First-principles data

## SnGa$_6$Ag (space group Amm2)
MACE-MPA-0 (machine-learned potential) results
remark: doubtful: the cells may differ in a second way, such as a distortion that only some of them made, so their differences needn't come from the stated change
configurational energy (P4/mmm ordering taken as zero): 0.747 meV atom⁻¹

## Pb4SSeTe2 (space group I4/mmm, No. 139)
LAK results
remark: doubtful: it includes the strain energy of another functional's geometry
configurational energy (P4/mmm ordering taken as zero): -14.65 meV atom⁻¹

## Mo$_2$NbTa$_3$ (space group I4/mmm), ordered, space group I4/mmm, 56% unlike pairs
rSCAN results
remark: doubtful: it includes the strain energy of another functional's geometry
configurational energy (P4/mmm ordering taken as zero): 10.60 meV atom⁻¹

## PbPd6Bi (space group Cmmm), Cmmm order
hybrid DFT (HSE06) results
remark: doubtful: it includes the strain energy of another functional's geometry
configurational energy (P4/mmm ordering taken as zero): -0.004 meV atom⁻¹

## Cu$_3$AgPd$_2$ (space group I4/mmm), ordered, space group I4/mmm, 67% unlike pairs
r2SCAN+SOC results
remark: doubtful: it includes the strain energy of another functional's geometry
configurational energy (P4/mmm ordering taken as zero): -7.664 meV atom⁻¹

## PdRu$_3$Sc$_4$ (space group I4/mmm)
WC results
remark: doubtful: it includes the strain energy of another functional's geometry
configurational energy (P4/mmm ordering taken as zero): 1.020 meV atom⁻¹

## PdPtFe$_6$ (space group C2/m), ordered, space group C2/m
hybrid DFT (HSE06) results
remark: doubtful: it includes the strain energy of another functional's geometry
configurational energy (P4/mmm ordering taken as zero): 0.945 meV atom⁻¹

## Mn$_2$HfAsP (space group I4mm)
RPA@r2SCAN results
configurational energy (P4/mmm ordering taken as zero): -6.949 meV atom⁻¹

## Pt2Ni9Ge (space group I4/mmm), I4/mmm order with 56% unlike pairs
r2SCAN+rVV10 results
remark: doubtful: it includes the strain energy of another functional's geometry
configurational energy (P4/mmm ordering taken as zero): 0.780 meV atom⁻¹

## Pb2SeTe (space group Fd-3m)
DFT (LDA) results
remark: doubtful: it includes the strain energy of another functional's geometry
configurational energy (P4/mmm ordering taken as zero): -31.99 meV atom⁻¹

## HfTaMn2 (space group Cmmm)
PET-OMat-S (machine-learned potential) results
configurational energy (P4/mmm ordering taken as zero): 4.380 meV atom⁻¹

## Zn$_6$AgSc (space group Amm2)
SG4 results
remark: doubtful: it includes the strain energy of another functional's geometry
configurational energy (P4/mmm ordering taken as zero): 34.88 meV atom⁻¹

## Zn$_3$Zr$_2$Hf (space group I4/mmm), ordered, space group I4/mmm, 56% unlike pairs
optPBE-vdW results
remark: doubtful: it includes the strain energy of another functional's geometry
configurational energy (P4/mmm ordering taken as zero): 0.128 meV atom⁻¹

## Fe$_3$RuTi$_4$ (space group I4/mmm), ordered, space group I4/mmm, 42% unlike pairs
MS-PBEl results
remark: doubtful: it includes the strain energy of another functional's geometry
configurational energy (P4/mmm ordering taken as zero): 3.187 meV atom⁻¹

## Zn$_6$NbZr (space group Amm2)
HISS results
remark: doubtful: it includes the strain energy of another functional's geometry
configurational energy (P4/mmm ordering taken as zero): 2.473 meV atom⁻¹

## Sr$_4$TeSe$_3$ (space group Imma)
AM05 results
remark: doubtful: it includes the strain energy of another functional's geometry
configurational energy (P4/mmm ordering taken as zero): -1.273 meV atom⁻¹

## Ca$_3$BaSe$_4$ (space group Imma)
DFT (LDA) results
remark: doubtful: it includes the strain energy of another functional's geometry
configurational energy (P4/mmm ordering taken as zero): -4.857 meV atom⁻¹

## AcKCl$_4$ (space group R$\bar{3}$m)
DFT (PBEsol) results
configurational energy (P4/mmm ordering taken as zero): 23.11 meV atom⁻¹

## Mg4GaPb (space group Fd-3m)
BEEF-vdW results
remark: doubtful: it includes the strain energy of another functional's geometry
configurational energy (P4/mmm ordering taken as zero): -0.825 meV atom⁻¹

## MoTlOF2 (space group P4/mmm), Pmmm order
DFT (r2SCAN) results
remark: doubtful: it includes the strain energy of another functional's geometry
configurational energy (P4/mmm ordering taken as zero): 8.692 meV atom⁻¹

## Al$_4$CuIr$_3$ (space group I4/mmm), ordered, space group I4/mmm, 42% unlike pairs
DFT (PBEsol) results
remark: doubtful
configurational energy (P4/mmm ordering taken as zero): 6.888 meV atom⁻¹

## CoPd2Ni9 (space group I4/mmm), I4/mmm order with 67% unlike pairs
BEEF-vdW results
remark: doubtful: it includes the strain energy of another functional's geometry
configurational energy (P4/mmm ordering taken as zero): 7.727 meV atom⁻¹

## Ti3RuZn2 (space group I4/mmm), I4/mmm order with 56% unlike pairs
PET-OMat-S (machine-learned potential) results
configurational energy (P4/mmm ordering taken as zero): 32.29 meV atom⁻¹

## ZnNi$_9$Sb$_2$ (space group I4/mmm), ordered, space group I4/mmm, 67% unlike pairs
r2SCAN+rVV10 results
remark: doubtful: it includes the strain energy of another functional's geometry
configurational energy (P4/mmm ordering taken as zero): 7.712 meV atom⁻¹

## Zr3RuZn2 (space group I4/mmm), I4/mmm order with 67% unlike pairs
SG4 results
remark: doubtful: it includes the strain energy of another functional's geometry
configurational energy (P4/mmm ordering taken as zero): 49.89 meV atom⁻¹

## Zn$_3$MgSr$_4$ (space group I4/mmm)
hybrid DFT (HSE06) results
remark: doubtful: it includes the strain energy of another functional's geometry
configurational energy (P4/mmm ordering taken as zero): -1.532 meV atom⁻¹

## ScAu6Zn (space group Cm)
AM05 results
remark: doubtful: it includes the strain energy of another functional's geometry
configurational energy (P4/mmm ordering taken as zero): 0.303 meV atom⁻¹

## Au9AgIn2 (space group I4/mmm), I4/mmm order with 56% unlike pairs
SevenNet-0 (machine-learned potential) results
configurational energy (P4/mmm ordering taken as zero): -7.551 meV atom⁻¹

## Al$_2$GaCo$_3$ (space group I4/mmm), ordered, space group I4/mmm, 56% unlike pairs
SevenNet-0 (machine-learned potential) results
configurational energy (P4/mmm ordering taken as zero): 1.741 meV atom⁻¹

## In$_3$Rh$_2$Ru (space group I4/mmm), ordered, space group I4/mmm, 67% unlike pairs
DFT (r2SCAN) results
configurational energy (P4/mmm ordering taken as zero): -7.931 meV atom⁻¹

## Ga$_2$Nb$_2$ZrHf (space group I4mm)
MS2 results
remark: doubtful: it includes the strain energy of another functional's geometry
configurational energy (P4/mmm ordering taken as zero): 0.015 meV atom⁻¹

## Sn$_4$AgAu (space group Fd$\bar{3}$m)
BEEF-vdW results
remark: doubtful: it includes the strain energy of another functional's geometry
configurational energy (P4/mmm ordering taken as zero): 0.895 meV atom⁻¹